{"formula": "zinc-blende GaAs", "case": "complex formed by a Ga-site vacancy and H at an interstitial site, charge 0, spin 1, about Cs symmetry, nucleus: As with 3 Ga at 2.44 to 2.46 Å, with the most spin, mean of 2 alike", "xc": "DD-PBE0 on HSE06 geometries", "remark": "the ground state is unsure; the isotropic part lacks core polarization", "⁷⁵As isotropic hyperfine coupling constant a_iso [MHz]": 117, "⁷⁵As anisotropic hyperfine constant b (A∥ = a + 2b) [MHz]": 59.1}